First-principles data

Calculations on AuGa₅ in C2/m, monoclinic with r2SCAN yield a σ_abs/V for a small spherical nanoparticle in water at λ = 400–700 nm of 6.1 μm²/μm³ and a σ_abs/V for a small spherical nanoparticle in water at λ = 700–1350 nm of 1.9 μm²/μm³.
Calculations on In₂TeCl in Pmmn, orthorhombic with r2SCAN+rVV10 yield a σ_abs/V for a small spherical nanoparticle in water at λ = 400–700 nm of 14 μm²/μm³ and a σ_abs/V for a small spherical nanoparticle in water at λ = 700–1350 nm of 6.4 μm²/μm³.